r2SCAN+rVV10 predicts that triclinic Ho4Zr3O12 [P-1, triclinic] has a volume of 13 Å³ per atom. r²SCAN predicts that rhombohedral La3Rh2 [R-3, rhombohedral] has a bulk modulus of 59 GPa.